DFT results

Task: estimate the r²SCAN result for HoMgIn [P-62m] (remark: 4f moments left out).
Answer: net magnetization 0.0 μB/atom

Task: estimate the r²SCAN result for Cs4Pb3F10 [Pc].
Answer: static dielectric constant ε0 12